Calculated properties

the aqueous cleavage of the Si-O bond of Si(OH)-O at a corner of the cube Si8O12, whose other corners bear H (a cluster model of SiO2) by HF2⁻, 3 further explicit waters, etchant at 1 mol/L, associative path
functional: ωB97M-V/SMD//B3LYP-D4
remark: this method missed its lab check
ΔG‡(25 °C, largest rise from reactants or any earlier minimum): 51.3 kJ/mol
log10 of the pseudo-first-order Eyring rate constant per bond in s⁻¹ at 25 °C and 1 mol/L etchant: 3.8
log k2 (Eyring, per bond, k2 in M⁻¹ s⁻¹, 25 °C, infinite dilution): 3.8

indium gallium oxide (amorphous, 2 In per 1 Ga), Ga atom (bonded to 5 O; 2.49 Å from the defect) at interstitial H (charge +1; as a hydroxyl; nearest metals Ga at 2.5 Å, Ga at 2.6 Å, In at 2.7 Å, In at 2.8 Å and In at 2.9 Å)
functional: HSE06 on r2SCAN geometries
remark: such values missed their lab check; a learned potential made the glass
⁷¹Ga NMR quadrupolar coupling parameter C_Q: 10.5 MHz

gas-phase reaction AuCl(NMe3) → AuCl + NMe3
functional: ωB97M-V//PBE0-D3(BJ)
remark: this method missed its lab check
bond dissociation energy at 298 K (as an enthalpy): 194.8 kJ/mol
G(products) − G(reactants) at 298 K and 1 bar: 147 kJ/mol
G(products) − G(reactants) at 500 K and 1 bar: 113 kJ/mol
G(products) − G(reactants) at 700 K and 1 bar: 80 kJ/mol

rubidium–yttrium neutral-atom pair in isolation, ΔE = E_pair − ΣE_atom, lowest electronic state identified
functional: scalar-relativistic r2SCAN
remark: not checked against measurements
V(r = 0.3 Å): 9113.2 eV
V(r = 0.35 Å): 6090.5 eV
V(r = 0.4 Å): 4246.4 eV
V(r = 0.45 Å): 3097.4 eV
V(r = 0.5 Å): 2259.9 eV
V(r = 0.6 Å): 1217.5 eV

oxygen vacancy (V_O) in low-density amorphous InGaZnO4 (ρ = 4.75 g/cm³), sample #4, 168 atoms
functional: HSE06 (relaxed in HSE06) + transition-state theory with r2SCAN prefactors
remark: a learned potential made the glass; not checked against measurements; corrected for the glass's own relaxation
Ea(D) of the defect (q = +2, 100–400 °C): 1.47 eV
log D0 (base 10, D0 in cm²/s) from the Arrhenius relation D = D0 exp(-Ea/kT), q = +2, 100 to 400 °C: -1.2

t-ZrO2, Mo_Zr defect
functional: HSE06
ZPL energy for electron capture by the +2 charge state: 2.96 eV
E_rel (e⁻ capture at q = +2): 1.06 eV
⟨ħω⟩ (e⁻ capture, initial q = +2): 91 meV
lower-bound estimate of the Huang–Rhys parameter S for electron trapping in charge state +2: 11.7
classical electron capture barrier ΔEb (initial charge +2): 0.85 eV
emission peak energy for radiative electron capture in charge state +2: 1.90 eV

rock-salt MgO, C_Mg defect, charge state -2, 2 unpaired electrons, off-site C resembling a vacancy-interstitial pair
functional: HSE06
on-site spring constant k_min of carbon in the most compliant direction: 7.2 eV/Å²
intermediate principal value of the onsite force-constant tensor Φii of the carbon atom: 9.9 eV/Å²
maximum principal value of the onsite force-constant tensor Φii of the carbon atom: 43.2 eV/Å²

C-doped m-HfO2 (P21/c), 3.12 cat% C, cell and ions relaxed to zero stress, single Hf31CO64 SQS cell
functional: PBEsol
εr^S (static, mean): 17.5
lowest principal low-frequency permittivity at constant strain, electronic plus ionic: 15.0
intermediate principal value of the clamped static dielectric tensor: 18.2
maximum principal value of the clamped static dielectric tensor (constant strain): 19.4

L21 ScNi2In, DFT-r2SCAN optimised crystal structure
functional: r2SCAN + SOC
Sharvin conductance per unit area through the (001) plane: 0.733 ×10¹⁵ S/m²
Sharvin conductance per unit area through the (110) plane: 0.817 ×10¹⁵ S/m²
Sharvin conductance per unit area through the (111) plane: 0.876 ×10¹⁵ S/m²

second transition state in the aqueous cleavage of the Si-H bond of SiH2F-H by OH⁻, 3 further explicit waters, etchant at 1 mol/L, associative path; at this point: Si-H breaks and 2 H transfers
functional: ωB97M-V/SMD//B3LYP-D4
Wiberg index of the scissile Si–H bond to the leaving group: 0.28
IAO charge on the central Si atom: 1.32 e
IAO atomic charge on the departing H atom: -0.29 e

fcc Cu Σ3(111)[1-10] symmetric tilt GB (coherent twin) with Si solute, substitutional solute on the Cu site, 3.01 atoms nm⁻²
functional: r²SCAN
remark: the solute's site lies off the boundary plane
shortest Si-Cu contact: 2.52 Å
QTAIM (Bader) atomic charge of the Si solute: 0.08 e
increase in normal expansion over the pure, solute-free grain boundary: 0.02 Å

the gas-phase reaction SiCl4 + NH3 → SiCl3(NH2) + HCl
functional: transition-state theory on ωB97M-V//PBE0-D3(BJ)
remark: not checked against measurements; the barrier from the reactants' complex may be much higher
common logarithm of the pseudo-unimolecular rate constant in s⁻¹ at 200 °C with the co-reactant at 100 Pa: -5.3
common logarithm of the pseudo-unimolecular rate constant in s⁻¹ at 300 °C with the co-reactant at 100 Pa: -3.9
common logarithm of the pseudo-unimolecular rate constant in s⁻¹ at 400 °C with the co-reactant at 100 Pa: -2.9

amorphous Si3N4 surface with 4.3 NH2 and 4.3 NH groups per nm², surface N atom (bonded to H and Si, and to Si of the adsorbate; 0.3 Å below the adsorbate-free surface's top heavy atom) beside reacted SiHMe3 (split into C3H9Si (on N) and H (on Si)), coverage = 0.86/nm2
functional: r2SCAN on r2SCAN+rVV10 geometries
remark: one small patch, and a learned potential made the glass; the surface is metastable, as it has a lower form; other products may be lower
Q_Bader of N (ground state): -2.00 e
final-state Bader charge of N, including the core-hole charge: -1.59 e

CH2CCH adsorbed on Si-terminated IrSi(011) (axes b < a < c)
functional: optB88-vdW//rev-vdW-DF2
remark: the same calculation in rev-vdW-DF2 missed its lab check
E_form using CH4 gas and H2 gas as references: 3.69 eV

bare (010) surface of β-Ga2O3, ligand transfer O* + NbF5 → O-NbF4* + F*, which hands F to a top Ga atom (originally bonded to 3 O), simulation cell with a 1.37 nm² cross-section parallel to the surface
functional: r2SCAN+rVV10
remark: the surface is metastable, as it has a lower form
length of the newly formed F-Ga bond in the product: 1.75 Å
length of the newly formed Nb-O bond in the product: 2.04 Å

wurtzite AlN with Zn replacing Al at the 180° domain wall on (10-10), IDB* boundary (zigzag), defect carrying charge -1, sheet density of one defect per 93 Å², wall translated with a flat profile
functional: r2SCAN+rVV10
remark: not checked against measurements
ΔE‡ for motion of the undefected domain wall, same area of wall: 3.109 eV

Cr(001)/P4mm-BaTiO3(001)/Cr(001) junction in short circuit, 16 cation planes thick, ending in TiO2 below and BaO above, bcc Cr strained to fit the film, single domain, polarized away from the top interface, at the interface that the polarization points away from
functional: r2SCAN+rVV10
remark: not checked against measurements; an interface reacted
interfacial O–Cr contact density (O in the film, Cr in the electrode): 6.4 per nm²
minimum O(film)–Cr(electrode) interatomic distance d_min: 1.75 Å
average O–Cr contact length (O in the film, Cr in the electrode): 1.75 Å
interfacial Ba–Cr contact density (Ba in the film, Cr in the electrode): 31.8 per nm²
minimum Ba(film)–Cr(electrode) interatomic distance d_min: 2.76 Å
average Ba–Cr contact length (Ba in the film, Cr in the electrode): 3.49 Å

gaseous Mo(O)Me4
functional: PBE0-D3(BJ)
r(Mo-O) between the central atom and the ligand: 1.658 Å
shortest Mo–C bond distance between the central atom and a ligand: 2.117 Å
maximum Mo-C distance between the central atom and its ligands: 2.195 Å
intrinsic atomic orbital charge on the central Mo: 1.48 e
q_Bader(Mo), central atom: 2.09 e

TaF5 adsorbed on the amorphous HfO2 surface carrying 6.7 OH per square nanometre, 0.84 intact molecules per nm²
functional: rev-vdW-DF2//r2SCAN+rVV10
remark: not checked against measurements; one small patch, and a learned potential made the glass; counts from the monomer, though the vapour can be largely dimers
adsorption energy (negative if bound): -1.95 eV

CCHCHCHCCHC(ads) on Rh(211)
functional: r2SCAN+rVV10//rev-vdW-DF2
remark: the same calculation in rev-vdW-DF2 missed its lab check; the slab's lower magnetic state isn't used
E_form using CH4 gas and H2 gas as references: 7.00 eV

cubic CoAl in #221, unsupported 0.8-nm-thick nanosheet with (110) faces, made, slab of 4 atomic layers, ordered N adlayer (8.9 atoms/nm²) on the top surface, 300 K, transport along [001]
functional: PBEsol
remark: not checked against measurements; the adsorbed layer is unstable against desorbing as molecules
ballistic conductance per unit width for a Fermi level shift of -0.2 eV: 7.19 G₀/nm
ballistic conductance per unit width for a Fermi level shift of -0.1 eV: 4.47 G₀/nm
ballistic conductance per unit width for a Fermi level shift of +0.1 eV: 5.75 G₀/nm
ballistic conductance per unit width for a Fermi level shift of +0.2 eV: 5.56 G₀/nm

gas-phase reaction HfCp2Cl2 + SiF(OH)(OSiH3)2 → Hf(OSiF(OSiH3)2)Cp2Cl + HCl, second reactant: a molecular model of a silanol beside a fluoride; surface modeled: silica
functional: ωB97X-D3(BJ)
reaction entropy ΔSr (298 K, 1 bar): -73.8 J/(mol K)
reaction zero-point energy change ΔE_ZPE: -8.0 kJ/mol

reactant complex for gas-phase abstraction from HfF4 by SiH3 to give HfF3 and SiH3F, doublet state
functional: ωB97X-D3(BJ)
length of the Hf–F bond that is cleaved in the reaction: 1.92 Å
Mayer bond order of the Hf–F bond broken in the reaction: 0.95
r_Si–F (bond formed during the reaction): 3.27 Å
Mayer bond index of the Si-F bond that the reaction creates: 0.00

otherwise H-passivated Si(001)-2×1 surface, reaction Br* + H* → HBr(g) (recombinative desorption) at the two atoms of one dimer (Si-Br and Si-H), cell cross-section 2.36 nm² parallel to the surface
functional: rev-vdW-DF2//r2SCAN+rVV10
remark: r2SCAN+rVV10 missed its lab check on barriers; a lower path may exist
ΔE‡: 2.79 eV
Ea,rev (from adsorbed products): 0.24 eV
overall reaction barrier, maximum energy rise from any state to a subsequent state, including product desorption: 2.89 eV